Simulation summary

NaPuW2O8 in I-4; DFT-r2SCAN; electron density of states mass: 14 m_e; effective density of conduction states at 300 K: 1.2e+21 per cm³; distance to the next conduction band of its spin: 0.01 eV; distance to the conduction bottom of the other spin: 0.75 eV; hole mass: 43 m_e; hole density of states mass: 18 m_e
MgInAlSe4 in I-4; r2SCAN+rVV10; electron density of states mass: 0.24 m_e; effective density of conduction states at 300 K: 3e+18 per cm³; distance to the next conduction band: 1.08 eV; hole mass: 2.4 m_e; hole density of states mass: 6.9 m_e; effective density of valence states at 300 K: 4.6e+20 per cm³
RbFeOsO6 in P312; r2SCAN+U; electron density of states mass: 1.7 m_e; effective density of conduction states at 300 K: 5.4e+19 per cm³; distance to the next conduction band of its spin: 0.27 eV; hole mass: 7.5 m_e; hole density of states mass: 12 m_e; effective density of valence states at 300 K: 1.1e+21 per cm³
RbGaVF6 in P312; r2SCAN+U; electron density of states mass: 0.61 m_e; effective density of conduction states at 300 K: 1.2e+19 per cm³; distance to the next conduction band of its spin: 1.39 eV; hole density of states mass: 39 m_e; effective density of valence states at 300 K: 6.1e+21 per cm³; distance to the next valence band of its spin: 0.00 eV
FeU2S5 in C2/c; DFT-r2SCAN; electron density of states mass: 19 m_e; effective density of conduction states at 300 K: 2.1e+21 per cm³; distance to the next conduction band of its spin: 0.01 eV; hole mass: 4.3 m_e; hole density of states mass: 5.6 m_e; effective density of valence states at 300 K: 3.3e+20 per cm³
Ni3TeO6 in P21/c; r2SCAN+U; electron density of states mass: 0.37 m_e; effective density of conduction states at 300 K: 5.7e+18 per cm³; distance to the next conduction band of its spin: 0.69 eV; hole mass: 3.6 m_e; hole density of states mass: 3.2 m_e; effective density of valence states at 300 K: 1.4e+20 per cm³
C27H34N6RuSi3 in R3; r2SCAN+rVV10; electron density of states mass: 19 m_e; effective density of conduction states at 300 K: 2.1e+21 per cm³; distance to the next conduction band: 0.00 eV; hole density of states mass: 16 m_e; effective density of valence states at 300 K: 1.6e+21 per cm³; distance to the next valence band: 0.00 eV
NiAs-type MgSe in P63/mmc; DFT-r2SCAN; electron density of states mass: 0.60 m_e; effective density of conduction states at 300 K: 1.2e+19 per cm³; distance to the next conduction band: 3.96 eV; hole mass: 1.4 m_e; hole density of states mass: 3.1 m_e; effective density of valence states at 300 K: 1.4e+20 per cm³
LiCrV(P2O7)2 in P1; r2SCAN+U; electron density of states mass: 7.0 m_e; effective density of conduction states at 300 K: 4.6e+20 per cm³; distance to the next conduction band of its spin: 0.16 eV; distance to the conduction bottom of the other spin: 0.87 eV; hole mass: 8.7 m_e; hole density of states mass: 7.6 m_e
MgMnGe2O6 in C2/c; r2SCAN+U; electron density of states mass: 0.37 m_e; effective density of conduction states at 300 K: 5.6e+18 per cm³; distance to the next conduction band of its spin: 2.02 eV; hole mass: 12 m_e; hole density of states mass: 12 m_e; effective density of valence states at 300 K: 1e+21 per cm³
Rb4Sn3Cl10 in I4/mmm; r2SCAN+rVV10; electron density of states mass: 0.92 m_e; effective density of conduction states at 300 K: 2.2e+19 per cm³; distance to the next conduction band: 0.00 eV; hole mass: 0.18 m_e; hole density of states mass: 0.40 m_e; effective density of valence states at 300 K: 6.5e+18 per cm³
Li2CaZrSe4 in P2/m; DFT-r2SCAN; electron density of states mass: 0.84 m_e; effective density of conduction states at 300 K: 1.9e+19 per cm³; distance to the next conduction band: 1.29 eV; hole mass: 0.77 m_e; hole density of states mass: 2.0 m_e; effective density of valence states at 300 K: 7e+19 per cm³
Tl2PbMnO6 in R3; DFT-r2SCAN; electron density of states mass: 0.83 m_e; effective density of conduction states at 300 K: 1.9e+19 per cm³; distance to the next conduction band of its spin: 0.07 eV; hole mass: 1.7 m_e; hole density of states mass: 2.3 m_e; effective density of valence states at 300 K: 8.7e+19 per cm³
C11H16BrN in P21; r2SCAN+rVV10; electron density of states mass: 5.9 m_e; effective density of conduction states at 300 K: 3.6e+20 per cm³; distance to the next conduction band: 0.00 eV; hole mass: 17 m_e; hole density of states mass: 11 m_e; effective density of valence states at 300 K: 9.1e+20 per cm³
CoPuF6 in R-3; r2SCAN+U; electron density of states mass: 24 m_e; effective density of conduction states at 300 K: 2.9e+21 per cm³; distance to the next conduction band of its spin: 0.54 eV; distance to the conduction bottom of the other spin: 0.94 eV; hole mass: 14 m_e; hole density of states mass: 15 m_e
Na2MgPuTe4 in P2/m; r2SCAN+rVV10; electron density of states mass: 7.0 m_e; effective density of conduction states at 300 K: 4.7e+20 per cm³; distance to the next conduction band of its spin: 0.02 eV; hole mass: 2.0 m_e; hole density of states mass: 3.4 m_e; effective density of valence states at 300 K: 1.6e+20 per cm³
AcHBr2 in P63/mmc; r2SCAN+rVV10; electron density of states mass: 0.97 m_e; effective density of conduction states at 300 K: 2.4e+19 per cm³; distance to the next conduction band: 0.00 eV; hole mass: 3.9 m_e; hole density of states mass: 7.7 m_e; effective density of valence states at 300 K: 5.4e+20 per cm³
SrYInCl6 in P-31c; r2SCAN+rVV10; electron density of states mass: 3.4 m_e; effective density of conduction states at 300 K: 1.6e+20 per cm³; distance to the next conduction band: 0.05 eV; hole mass: 1.1 m_e; hole density of states mass: 1.0 m_e; effective density of valence states at 300 K: 2.6e+19 per cm³
GaOF in Fddd; DFT-r2SCAN; electron density of states mass: 0.30 m_e; effective density of conduction states at 300 K: 4.1e+18 per cm³; distance to the next conduction band: 3.75 eV; hole mass: 1.1 m_e; hole density of states mass: 1.4 m_e; effective density of valence states at 300 K: 4.1e+19 per cm³
CaAl2Si3O10·2H2O in Cc; DFT-r2SCAN; electron density of states mass: 0.52 m_e; effective density of conduction states at 300 K: 9.5e+18 per cm³; distance to the next conduction band: 1.57 eV; hole mass: 5.6 m_e; hole density of states mass: 12 m_e; effective density of valence states at 300 K: 1e+21 per cm³
K3Lu(PO4)2 in P21/m; DFT-r2SCAN; electron density of states mass: 0.49 m_e; effective density of conduction states at 300 K: 8.7e+18 per cm³; distance to the next conduction band: 0.77 eV; hole mass: 16 m_e; hole density of states mass: 13 m_e; effective density of valence states at 300 K: 1.2e+21 per cm³
Rb2ZnTe2 in Ibam; r2SCAN+rVV10; electron density of states mass: 1.6 m_e; effective density of conduction states at 300 K: 5.3e+19 per cm³; distance to the next conduction band: 0.49 eV; hole mass: 2.1 m_e; hole density of states mass: 4.1 m_e; effective density of valence states at 300 K: 2.1e+20 per cm³
Cs3RbCd2Ge2 in Pm; DFT-r2SCAN; electron density of states mass: 0.55 m_e; effective density of conduction states at 300 K: 1e+19 per cm³; distance to the next conduction band: 0.34 eV; hole mass: 1.5 m_e; hole density of states mass: 1.6 m_e; effective density of valence states at 300 K: 5.2e+19 per cm³
CaLaAgFeO6 in P1; r2SCAN+U; electron density of states mass: 2.8 m_e; effective density of conduction states at 300 K: 1.2e+20 per cm³; distance to the next conduction band of its spin: 0.06 eV; hole mass: 1.9 m_e; hole density of states mass: 3.5 m_e; effective density of valence states at 300 K: 1.6e+20 per cm³